First-principles data

[DFT-r2SCAN] Ni₂Ta₉Se₆ [P-62m]: colour CIELAB (L*) = 72, colour CIELAB (a*) = -2, colour CIELAB (b*) = 2, colour CIELAB (C*) = 3